DFT results

Task: estimate the PBE0-D3(BJ)//ωB97X-D3(BJ) result for the gas-phase dissociative ionization e⁻ + ZnCl(iPr-amd) → ZnCl + iPr-amd⁺ (rearranged) + 2 e⁻ (iPr-amd: N,N'-diisopropylacetamidinato) (remark: not checked against measurements).
Answer: thermochemical threshold at 0 K 9.26 eV

Q: What does r2SCAN-D4//ωB97X-D3(BJ) give for the gas-phase ion-pair formation e⁻ + PhPO3H2 → C6H6O2P⁺ (SMILES O=[P](O)c1ccccc1) + OH⁻ + e⁻ (parent molecule: phenylphosphonic acid) (remark: not checked against measurements)?
A: The thermochemical threshold at 0 K is 10.12 eV.

Q: What does r2SCAN-D4//ωB97X-D3(BJ) give for the gas-phase EI fragmentation pathway MoClBr4 + e⁻ → MoBr4 + Cl⁺ + 2e⁻ (remark: not checked against measurements)?
A: The thermochemical threshold at 0 K is 15.03 eV.

Task: estimate the ωB97M-V//ωB97X-D3(BJ) result for the gas-phase dissociative ionization e⁻ + Ta(NtBu)H → TaH⁺ + NtBu + 2 e⁻ (remark: not checked against measurements; a ground state's spin is unsure; spin-contaminated; lacks the spin-orbit correction).
Answer: thermochemical threshold at 0 K 13.14 eV

Q: What does PBE0-D3(BJ)//ωB97X-D3(BJ) give for e + AlH2Cl → H + AlHCl+ + 2e (dissociative ionization, gas phase) (remark: not checked against measurements)?
A: The thermochemical threshold at 0 K is 10.89 eV.

Task: estimate the r2SCAN-D4//ωB97X-D3(BJ) result for the electron-attachment-induced cleavage of vapor-phase MoO3 into neutral MoO2 and the atomic oxygen anion (remark: not checked against measurements).
Answer: thermochemical threshold at 0 K 4.59 eV

Q: What does CCSD(T)//ωB97X-D3(BJ) give for the reaction GeClBr2(g) + e⁻ → GeClBr⁻(g) + Br(g) (remark: not checked against measurements)?
A: The thermochemical threshold at 0 K is -0.17 eV.

Q: What does CCSD(T)//ωB97X-D3(BJ) give for the gas-phase dissociative ionization e⁻ + CFBr2I → CFBrI + Br⁺ + 2 e⁻?
A: The thermochemical threshold at 0 K is 14.14 eV.

Task: estimate the PBE0-D3(BJ)//ωB97X-D3(BJ) result for e + SiHFBrI → H + SiFBrI+ + 2e (dissociative ionization, gas phase) (remark: not checked against measurements).
Answer: thermochemical threshold at 0 K 11.40 eV

Task: estimate the CCSD(T)//ωB97X-D3(BJ) result for the gas-phase dissociative electron attachment e⁻ + AsH(NHMe)2 → As(NHMe)2 + H⁻ (remark: not checked against measurements).
Answer: thermochemical threshold at 0 K 2.24 eV

Q: What does CCSD(T)//ωB97X-D3(BJ) give for electron-impact ion-pair formation from gas-phase AlCl(NH3) giving Al(NH3)⁺ and Cl⁻ (remark: not checked against measurements)?
A: The thermochemical threshold at 0 K is 6.56 eV.

Task: estimate the PBE0-D3(BJ)//ωB97X-D3(BJ) result for the gas-phase ion-pair formation e⁻ + EtC≡CEt → CH3CH2CCCH2⁺ + CH3⁻ + e⁻ (parent molecule: 3-hexyne) (remark: not checked against measurements).
Answer: thermochemical threshold at 0 K 10.97 eV

Q: What does r2SCAN-D4//ωB97X-D3(BJ) give for the gas-phase ion-pair formation e⁻ + GeMe3(SiH3) → GeMe3⁺ + SiH3⁻ + e⁻ (remark: not checked against measurements)?
A: The thermochemical threshold at 0 K is 8.05 eV.

Task: estimate the ωB97M-V//ωB97X-D3(BJ) result for the gas-phase dissociative ionization e⁻ + SO2Cl2 → SO2Cl + Cl⁺ + 2 e⁻ (remark: not checked against measurements).
Answer: thermochemical threshold at 0 K 15.55 eV

Task: estimate the PBE0-D3(BJ)//ωB97X-D3(BJ) result for the reaction TiCl3(OH)(g) + e⁻ → TiCl2(OH)⁻(g) + Cl(g) (remark: not checked against measurements; a structure keeps a stray imaginary mode).
Answer: thermochemical threshold at 0 K 2.52 eV

Task: estimate the B2GP-PLYP-D3(BJ)//ωB97X-D3(BJ) result for the gas-phase dissociative ionization e⁻ + InMeCl2 → InMeCl⁺ + Cl + 2 e⁻ (remark: not checked against measurements).
Answer: thermochemical threshold at 0 K 10.80 eV

Q: What does B2GP-PLYP-D3(BJ)//ωB97X-D3(BJ) give for the gas-phase ion-pair formation e⁻ + HiPr-fmd → CH3CHNHCHNCH(CH3)2⁺ + CH3⁻ + e⁻ (parent molecule: N,N'-diisopropylformamidine) (remark: not checked against measurements)?
A: The thermochemical threshold at 0 K is 9.12 eV.

Q: What does PBE0-D3(BJ)//ωB97X-D3(BJ) give for the gas-phase dissociative electron attachment e⁻ + BaCl2 → BaCl⁻ + Cl (remark: not checked against measurements)?
A: The thermochemical threshold at 0 K is 3.99 eV.

Q: What does B2GP-PLYP-D3(BJ)//ωB97X-D3(BJ) give for the gas-phase ion-pair formation e⁻ + SOCl2 → SCl2⁺ + O⁻ + e⁻ (remark: not checked against measurements)?
A: The thermochemical threshold at 0 K is 12.33 eV.

Task: estimate the ωB97M-V//ωB97X-D3(BJ) result for the electron-induced cleavage of a free AlBr3(CO) molecule into neutral AlBr3, the CO⁺ fragment ion and 2 outgoing electrons (remark: not checked against measurements).
Answer: thermochemical threshold at 0 K 14.65 eV

Q: What does B2GP-PLYP-D3(BJ)//ωB97X-D3(BJ) give for the gas-phase dissociative ionization e⁻ + TaF4(OtBu) → TaF4 + OtBu⁺ (rearranged) + 2 e⁻ (remark: not checked against measurements)?
A: The thermochemical threshold at 0 K is 10.82 eV.

Task: estimate the B2GP-PLYP-D3(BJ)//ωB97X-D3(BJ) result for the gas-phase dissociative ionization e⁻ + NH2Br → NHBr⁺ + H + 2 e⁻ (remark: not checked against measurements; a ground state's spin is unsure).
Answer: thermochemical threshold at 0 K 14.02 eV

Q: What does PBE0-D3(BJ)//ωB97X-D3(BJ) give for electron-attachment-induced OAc loss from gas-phase TaCl4(OAc) giving TaCl4⁻ (remark: not checked against measurements; a ground state's spin is unsure)?
A: The thermochemical threshold at 0 K is 2.34 eV.

Q: What does CCSD(T)//ωB97X-D3(BJ) give for electron-impact ion-pair formation from gas-phase FeH2(CO)2 giving FeH(CO)2⁺ and H⁻ (remark: not checked against measurements; some of this molecule's thresholds have a large triples correction; a ground state's spin is unsure; a structure keeps a stray imaginary mode)?
A: The thermochemical threshold at 0 K is 9.19 eV.